| formula | space group | system | functional | remark | result |
|---|---|---|---|---|---|
| silicon (Si) | - | Y in an interstitial position, charge +1, spin 1, about C3v symmetry, nucleus: Si with 4 Si at 2.34 to 2.36 Å, 4.55 Å from the atom with the most spin, mean of 6 alike | DD-PBE0 on HSE06 geometries | the ground state is unsure | integrated spin magnetization in the atom's Voronoi volume 0.012 electrons |
| gas-phase ion-pair formation e⁻ + AlCl2(NHtBu) → AlCl2⁻ + NHtBu⁺ (rearranged) + e⁻ | - | - | B2GP-PLYP-D3(BJ)//ωB97X-D3(BJ) | not checked against measurements | thermochemical threshold at 0 K 6.97 eV |
| Ru | Fm-3m | Sc on Ru's site at the coherent twin boundary on (111) | DFT-r2SCAN | this method missed its lab check; the reference site may not be converged | change in fault energy per 1% of sites, estimated for a dilute random solid solution -1.7 mJ/m² |
| pristine copper (111) substrate | - | C atom (in CH3S; bonded to 3 H and S; one of 2 alike) of reacted Me2S2 (split into 2 × CH3S (on Cu)), θ = 1.14 nm⁻² | RPBE ΔSCF on r2SCAN+rVV10 geometries | not checked against measurements; other products may be lower | core-level C 1s binding-energy shift (relative to C bonded to 3 H and S in gaseous Me2S2, after adding the adsorbate-free surface's work function) -1.89 eV |